Calculated properties

bare TiN(100), surface Ti atom (bonded to 5 N, and to N of the adsorbate; 0.1 Å below the adsorbate-free surface's top heavy atom) beside intact adsorbed MeNH2, coverage 0.86 per nm² / PBEsol ΔSCF on r2SCAN+rVV10 geometries (remark: its lab check passed, but had no case like this; its calibration, in a metal, may not carry over) / Ti 2p3/2 binding energy (referenced to the Fermi level, calibrated to one measured line): 454.87 eV
hydroxylated (001) face of anatase-phase TiO2 bearing 4.7 terminal OH groups per square nanometer, surface Ti atom (bonded to 5 O, and to F of the adsorbate; 1.3 Å below the adsorbate-free surface's top heavy atom; one of 2 alike) beside reacted F2 (split into 2 × F (on Ti)), coverage = 0.78/nm2 / PBEsol ΔSCF on r2SCAN+rVV10 geometries (remark: its lab check passed, but had no case like this; the real surface's full reconstruction is left out; its calibration, in a metal, may not carry over; other products may be lower; less sure for a transition metal in a compound) / binding energy E_b of the titanium 2p3/2 level with respect to the vacuum level of the surface without adsorbates (calibrated to one measured line): 463.05 eV
bare C54-phase TiSi2(001), surface Ti atom (bonded to H and 8 Si, and to Si of the adsorbate; 0.1 Å above the adsorbate-free surface's top heavy atom) beside intact adsorbed SiH3(NiPr2), coverage = 0.64/nm2 / r2SCAN ΔSCF on r2SCAN+rVV10 geometries (remark: its lab check passed, but had no case like this; the thin slab distorts; the surface is metastable, as it has a lower form; its calibration, in a metal, may not carry over; a bond of the surface opens) / Ti 2p3/2 binding energy (referenced to the Fermi level, calibrated to one measured line): 453.86 eV